DFT results

formula & space group & theory & remark & result \\
\hline
trigonal discandium carbide (0001) contact on hexagonal silicon nitride (10-10) & - & r2SCAN+rVV10 with HSE06 band edges & this method failed a lab check: a barrier's change between two metals on one substrate & electron barrier 3.25 eV; hole barrier 2.54 eV \\
hexagonal zirconium(0001)/monoclinic lanthanum tantalate (100) & - & r2SCAN+rVV10 & - & shortest distance across 2.15 Å; interface dipole 2.06 eV \\
I41/a ZrGeO4(001) on I-42m Zr3GeO8(001) & - & r2SCAN+rVV10 with HSE06 band edges & - & valence offset (film less substrate) -0.0953 eV; conduction offset (film less substrate) 0.0116 eV \\
trigonal discandium carbide (0001)/face-centered cubic rhodium(111) & - & r2SCAN+rVV10 & - & work of separation 4.82 J/m²; shortest distance across 2.51 Å; contact potential -0.809 eV \\
3C-Ag(111)/K2NiF4-type Ba2ZrS4(001) & - & r2SCAN+rVV10 & - & shortest distance across 2.67 Å; interface dipole 1.48 eV \\
chromium(110) deposited on lanthanum phosphate (001) (monazite type) & - & r2SCAN+rVV10 with HSE06 band edges & - & electron barrier 2.83 eV \\
Im-3m Li(100) on P4/mmm NbRu(101), fit 4 & - & r2SCAN+rVV10 & - & work of separation 2.19 J/m²; shortest distance across 2.61 Å; contact potential -1.45 eV \\
P212121 BaSiO3(001) on Pm-3m BaSnO3(100) & - & r2SCAN+rVV10 & - & work of separation 1.02 J/m²; shortest distance across 2.13 Å \\
face-centered cubic platinum(111)/cubic lead telluride (100) & - & r2SCAN+rVV10 & - & shortest distance across 2.64 Å; interface dipole 1.81 eV \\
rhombohedral RbLaS2(0001) on hexagonal molybdenum diselenide (0001) & - & r2SCAN+rVV10 with HSE06 band edges & - & valence offset (film less substrate) 0.692 eV; conduction offset (film less substrate) 2.72 eV \\
Ag(001) on In2O3(11−20) (corundum structure) & - & r2SCAN+rVV10 & - & spacing 1.93 Å \\
tetragonal molybdenum dioxide (100)/tetragonal barium triselenide (100) & - & r2SCAN+rVV10 & - & shortest distance across 2.44 Å; interface dipole 0.920 eV \\
GaAs0.25P0.5Sb0.25/In0.5Ga0.5As0.125P0.8125Sb0.0625 interface, coherently strained to (001)-oriented GaAs & - & HSE06 with spin–orbit coupling & - & electron barrier from the first layer into the second -0.260 eV; hole barrier from the first layer into the second 0.278 eV; theoretical first layer's gap 1.50 eV; theoretical second layer's gap 1.52 eV \\
cubic cadmium fluoride (110) on orthorhombic scandium(III) selenide (001) & - & r2SCAN+rVV10 with HSE06 band edges & - & valence offset (film less substrate) -4.84 eV; conduction offset (film less substrate) -0.861 eV \\
NiSi2 on Si(110), with segregated Mo & - & r2SCAN & - & interface energy 0.932 J/m² \\
Fm-3m Cs2SnCl6(111) on Fd-3m Ge(111) & - & r2SCAN+rVV10 & - & work of separation 0.345 J/m²; shortest distance across 2.27 Å; interface dipole -0.739 eV \\
P2/c ZnWO4(111) on I4/mmm CaO2(001) & - & r2SCAN+rVV10 with HSE06 band edges & - & valence offset (film less substrate) -2.48 eV; conduction offset (film less substrate) -3.24 eV \\
fcc copper(100) contact on cubic barium selenide (100) & - & r2SCAN+rVV10 with HSE06 band edges & this method failed a lab check: a barrier's change between two metals on one substrate & electron barrier 0.500 eV; hole barrier 2.17 eV \\
hexagonal barium nickelate (10-10) on hexagonal molybdenum disulfide (0001) & - & r2SCAN+rVV10 with HSE06 band edges & - & valence offset (film less substrate) -0.117 eV; conduction offset (film less substrate) 1.63 eV \\
BL FeCoTe4 & - & r2SCAN+rVV10 & - & normal stiffness 92.1 GPa/nm; shear stiffness 19.5 GPa/nm; gap between the layers' outermost nuclei 2.95 Å \\
tetragonal Nb5Se4(110)/cation-ordered rock-salt lithium orthoniobate (110) & - & r2SCAN+rVV10 & - & shortest distance across 2.22 Å; interface dipole 0.599 eV \\
tin(100) deposited on tin dioxide (101) (rutile type) & - & r2SCAN+rVV10 & - & spacing 2.09 Å \\
orthorhombic arsenic pentoxide (100)/cubic silicon(100) & - & r2SCAN+rVV10 & - & work of separation 3.36 J/m²; shortest distance across 1.56 Å; interface dipole 1.31 eV \\
body-centered cubic lithium(111)/hexagonal cadmium(0001) & - & r2SCAN+rVV10 & - & work of separation 1.28 J/m²; shortest distance across 2.71 Å; contact potential -0.939 eV \\
Fm-3m Al(110) on F-43m ZnSe(110) & - & r2SCAN+rVV10 & - & shortest distance across 2.50 Å; interface dipole -0.469 eV \\
tetragonal Ba4As2O(001) on rhombohedral Ge4As2Te7(0001), fit 2 & - & r2SCAN+rVV10 with HSE06 band edges & - & valence offset (film less substrate) -0.277 eV; conduction offset (film less substrate) 0.691 eV \\
zinc titanium nitride ZnTi4N3 & P63/mmc & r2SCAN & - & bulk modulus 201 GPa \\
orthorhombic palladium diselenide (001)/cubic indium phosphide (100) & - & r2SCAN+rVV10 & - & shortest distance across 2.40 Å; interface dipole -1.28 eV \\
orthorhombic calcium zirconate (001) on cubic boron arsenide (110) & - & r2SCAN+rVV10 with HSE06 band edges & - & valence offset (film less substrate) -4.44 eV; conduction offset (film less substrate) -0.564 eV \\
Al0.4375In0.5625As/GaSb0.5625As0.4375 interface, coherently strained to (110)-oriented InAs & - & HSE06 with spin–orbit coupling & - & electron barrier from the first layer into the second -0.0245 eV; hole barrier from the first layer into the second -0.603 eV; theoretical first layer's gap 0.762 eV; theoretical second layer's gap 0.135 eV \\
ilmenite-type calcium stannate (01-12) on sulvanite-type copper tantalum telluride (110) & - & r2SCAN+rVV10 with HSE06 band edges & - & valence offset (film less substrate) -2.64 eV; conduction offset (film less substrate) 0.533 eV \\
tetragonal tungsten disilicide (101)/trigonal selenium(10-10) & - & r2SCAN+rVV10 & - & shortest distance across 2.30 Å; interface dipole 1.07 eV \\